the gas-phase reaction Ti(OiPr)4 + NH3 → Ti(NH2)(OiPr)3 + iPrOH by ωB97M(2)//PBE0-D3(BJ) (remark: not checked against measurements) => reaction enthalpy at 298 K 77.1 kJ mol⁻¹
the gas-phase reaction SnF4 + NH3 → SnF3(NH2) + HF by PBE0-D3(BJ) (remark: not checked against measurements) => reaction enthalpy at 298 K 18.7 kJ mol⁻¹, ΔrS(298 K, 1 bar) 21 J/(mol K)
gas-phase reaction MoOF4 + cyclo[OSiH2OSiH2] → MoO(OSiH2OSiH2F)F3, second reactant: a molecular model of a siloxane ring of two Si; surface modeled: silica by PBE0-D3(BJ)//ωB97X-D3(BJ) (remark: not checked against measurements; the new group bends back onto the metal, which a surface may not allow) => enthalpy of reaction at 298 K -178.2 kJ mol⁻¹
gas-phase reaction IrO2 → IrO + O by PBE0-D3(BJ) (remark: not checked against measurements; spin-orbit coupling is treated only roughly) => reaction enthalpy at 298 K 526.8 kJ mol⁻¹, entropy change of the reaction at 298 K and 1 bar 125 J/(mol K)
gas-phase reaction Ru(CO)4 → Ru(CO)3 + CO by optB88-vdW//PBE0-D3(BJ) (remark: not checked against measurements) => reaction enthalpy at 298 K 177.9 kJ mol⁻¹
gas-phase reaction Si(NEt2)(OMe)3 → Si(NHEt)(OMe)3 + C2H4 by ωB97M(2)//PBE0-D3(BJ) (remark: not checked against measurements) => reaction enthalpy at 298 K 75.5 kJ mol⁻¹
the gas-phase ligand exchange Cu(iPr-amd) + AlH(CH3)2 → CuH + Al(iPr-amd)(CH3)2, iPr-amd: N,N'-diisopropylacetamidinate by ωB97M-V//ωB97X-D3(BJ) (remark: not checked against measurements) => enthalpy of reaction at 298 K -149.5 kJ mol⁻¹, free enthalpy of reaction Δ<sub>r</sub>G at 100 °C and 1 bar -134.1 kJ mol⁻¹, free enthalpy of reaction Δ<sub>r</sub>G at 200 °C and 1 bar -130.1 kJ mol⁻¹, free enthalpy of reaction Δ<sub>r</sub>G at 300 °C and 1 bar -126.1 kJ mol⁻¹, free enthalpy of reaction Δ<sub>r</sub>G at 400 °C and 1 bar -122.2 kJ mol⁻¹
the gas-phase ligand exchange MoO2Br2 + SiH3N(CH3)2 → MoO2(N(CH3)2)Br + SiH3Br by ωB97M-V//ωB97X-D3(BJ) (remark: not checked against measurements) => enthalpy of reaction at 298 K -25.4 kJ mol⁻¹, free enthalpy of reaction Δ<sub>r</sub>G at 100 °C and 1 bar -21.6 kJ mol⁻¹, free enthalpy of reaction Δ<sub>r</sub>G at 200 °C and 1 bar -20.4 kJ mol⁻¹, free enthalpy of reaction Δ<sub>r</sub>G at 300 °C and 1 bar -19.2 kJ mol⁻¹, free enthalpy of reaction Δ<sub>r</sub>G at 400 °C and 1 bar -18.0 kJ mol⁻¹
gas-phase reaction Ga(tBu)3 → GaH(tBu)2 + Me2C=CH2 by PBE0-D3(BJ) (remark: not checked against measurements) => reaction enthalpy at 298 K 81.4 kJ mol⁻¹, ΔrS(298 K, 1 bar) 202 J/(mol K)
the gas-phase reaction Y(NEtMe)3 → Y(NHMe)(NEtMe)2 + C2H4 by ωB97M(2)//PBE0-D3(BJ) (remark: not checked against measurements) => reaction enthalpy at 298 K 84.9 kJ mol⁻¹
the gas-phase reaction Pt(MeCp)Me3 + H2O → PtMe3(OH) + MeCpH by ωB97M(2)//PBE0-D3(BJ) (remark: not checked against measurements; a structure keeps a stray imaginary mode) => reaction enthalpy at 298 K 181.9 kJ mol⁻¹
the gas-phase protolysis Ir(CH2CHCH2)(CO)3 + HI → IrI(CO)3 + CH3CHCH2 by PBE0-D3(BJ)//ωB97X-D3(BJ) (remark: the same calculation in ωB97M-V missed its lab check on transition metals' reaction enthalpies) => enthalpy of reaction at 298 K -89.3 kJ mol⁻¹
gas-phase reaction Pd(acac)2 + H2 → PdH(acac) + Hacac, acac: acetylacetonato by ωB97M-V//PBE0-D3(BJ) (remark: not checked against measurements) => reaction enthalpy at 298 K 137.8 kJ mol⁻¹, reaction Gibbs free energy at 298 K and 1 bar 108 kJ mol⁻¹, reaction Gibbs free energy at 500 K and 1 bar 86 kJ mol⁻¹, reaction Gibbs free energy at 700 K and 1 bar 66 kJ mol⁻¹
the gas-phase reaction SiCl4 + H2O → SiCl3(OH) + HCl by ωB97M-V//PBE0-D3(BJ) => reaction enthalpy at 298 K -20.3 kJ mol⁻¹, reaction Gibbs free energy at 298 K and 1 bar -26 kJ mol⁻¹, reaction Gibbs free energy at 500 K and 1 bar -30 kJ mol⁻¹, reaction Gibbs free energy at 700 K and 1 bar -34 kJ mol⁻¹
the gas-phase reaction AlH(CH3)I → AlH(CH3) + I by rev-vdW-DF2//PBE0-D3(BJ) (remark: not checked against measurements) => reaction enthalpy at 298 K 340.4 kJ mol⁻¹
gas-phase reaction SiH3I → SiH2 + HI by ωB97M-V//PBE0-D3(BJ) (remark: not checked against measurements) => reaction enthalpy at 298 K 296.2 kJ mol⁻¹
gas-phase reaction Al(dmap)(CH3)2 → Al(CH3N(CH2)CH2CH(CH3)O)(CH3) + CH4, dmap: 1-dimethylamino-2-propoxide by r2SCAN-D4//PBE0-D3(BJ) (remark: not checked against measurements) => reaction enthalpy at 298 K 100.4 kJ mol⁻¹
gas-phase reaction Mo(cyclo[CH2CHCHCHCHCHCH])(CO)2 + SiF(OH)(OSiH3)2 → MoH(cyclo[CH2CHCHCHCHCHCH])(OSiF(OSiH3)2)(CO)2, second reactant: a molecular model of a silanol beside a fluoride; surface modeled: silica by ωB97M-V//ωB97X-D3(BJ) (remark: not checked against measurements; a species has a lower, rearranged form) => enthalpy of reaction at 298 K -98.7 kJ mol⁻¹, free enthalpy of reaction Δ<sub>r</sub>G at 100 °C and 1 bar -16.8 kJ mol⁻¹, free enthalpy of reaction Δ<sub>r</sub>G at 200 °C and 1 bar 5.8 kJ mol⁻¹, free enthalpy of reaction Δ<sub>r</sub>G at 300 °C and 1 bar 28.3 kJ mol⁻¹, free enthalpy of reaction Δ<sub>r</sub>G at 400 °C and 1 bar 50.8 kJ mol⁻¹
gas-phase reaction Zr(N(CH3)2)4 + SiH3OH → Zr(N(CH3)2)3(OSiH3) + HN(CH3)2, second reactant: a molecular model of a lone silanol, in its smallest model; surface modeled: silica by r2SCAN-D4//ωB97X-D3(BJ) (remark: not checked against measurements) => enthalpy of reaction at 298 K -96.8 kJ mol⁻¹
gas-phase reaction AlH2(dmap) → AlH(CH3N(CH2)CH2CH(CH3)O) + H2, dmap: 1-dimethylamino-2-propoxide by ωB97M(2)//PBE0-D3(BJ) (remark: the same calculation in ωB97M-V missed its lab check) => reaction enthalpy at 298 K 120.7 kJ mol⁻¹
gas-phase reaction Ni(EtCp)2 + H2O → Ni(EtCp)(OH) + EtCpH by ωB97M(2)//PBE0-D3(BJ) (remark: not checked against measurements) => reaction enthalpy at 298 K 125.9 kJ mol⁻¹
the gas-phase protolysis Ir(acac)(cod) + CH3OH → Ir(CH3O)(cod) + Hacac, Hacac: acetylacetone (enol), acac: acetylacetonate, cod: 1,5-cyclooctadiene by r2SCAN-D4//ωB97X-D3(BJ) (remark: the same calculation in ωB97M-V missed its lab check on transition metals' reaction enthalpies) => enthalpy of reaction at 298 K 142.4 kJ mol⁻¹
ligand-exchange pathway from MoCl<sub>5</sub> + AlI<sub>3</sub> to MoCl<sub>4</sub>I + AlClI<sub>2</sub> in the gas phase by PBE0-D3(BJ)//ωB97X-D3(BJ) (remark: not checked against measurements) => enthalpy of reaction at 298 K -20.4 kJ mol⁻¹
gas-phase reaction Al(CH3)3 + HOSiH2OSiH2OH → Al(OSiH2OSiH2OH)(CH3)2 + CH4, second reactant: a molecular model of a pair of neighbouring silanols; surface modeled: silica by PW6B95-D3(BJ)//ωB97X-D3(BJ) (remark: not checked against measurements; the new group bends back onto the metal, which a surface may not allow) => enthalpy of reaction at 298 K -232.3 kJ mol⁻¹